First-principles data

[band alignment (HSE06, as a correction to r²SCAN+rVV10)] cubic WLiCsO4(110) slab (space group F-43m), against: GaAs: electron injection barrier from GaAs at the most stable face (HSE06) = 1.45 eV, hybrid-functional (HSE06) hole barrier ΔEv from GaAs for the most stable surface = 3.03 eV, minimum band offset relative to GaAs (HSE06) = 1.45 eV